Calculated properties

formula, symmetry, system, functional, remark, result, experiment
MgCdZn5O7, R3m, "neutral Cd-on-Zn antisite (site 1 of 5), 42-atom cell, from the pure elements", HSE06, doubtful: it includes the strain energy of another functional's geometry, formation energy 1.4 eV, -
Cs2Ge3Te5, C2/m, "(010) surface plane, film thickness 8.7 Å", PBEsol, -, surface energy 0.2 J/m², -
Mg2GeSiN4, I-4, -, r2SCAN, -, volume 11 Å³ per atom, -
Ga2BAs2Sb, Imm2, "(100) surface plane, film thickness 7.8 Å", HSE06, -, calculated band gap 1.2 eV, -
WNi3, Pm-3n, -, SevenNet-l3i5 (machine-learned potential), -, elastic constant C11 349.8 GPa; elastic constant C12 112.8 GPa; elastic constant C44 -75.90 GPa, -
TlCrOsO6, P312, "(11-20) surface, 7.6 Å film", r2SCAN, -, magnetic moment 0.1 μB per atom, -
Sr2LaAg6, -, "(10-10) film, about 14 Å thick ({11-20} on the underlying hexagonal axes), with Cu for the outermost Ag", HSE06, -, work function 2.9 eV, -
AuIn8, I4/mmm, "(100) surface, 14.7 Å film", r2SCAN, -, work function 4.0 eV, -
Sn2Ge3Si7, Cm, "Al_{Ge} defect (next to 2 Ge and 2 Si), site fraction 1/9", optB88-vdW, doubtful: it includes the strain energy of another functional's geometry, substitution energy 0.0 eV, -
zinc-blende BeS, F-43m, -, SCAN, -, calculated widest gap near the Fermi level 3.594 eV; calculated gap between filled and empty levels 3.594 eV, band gap 5.5 eV
Zr4CoNi, I422, "(100) surface plane, film thickness 6.3 Å", PBEsol, -, work function 3.1 eV, -
Fe4Ni, R-3m, "(10-11) surface plane, film thickness 4.2 Å", BEEF-vdW, -, magnetic moment 2.4 μB per atom, -